crystal & space group & case & functional & (S²σ/τ)_max at room temperature [×10¹⁰ W/(m K² s)] & (S²σ/τ)_max at T = 600 K [×10¹⁰ W/(m K² s)] & (S²σ/τ)_max at T = 900 K [×10¹⁰ W/(m K² s)] \\
\hline
Sr$_{6}$GeO$_{8}$ & Fm-3m & hole carriers & r²SCAN+SOC & 31 & 47 & 50 \\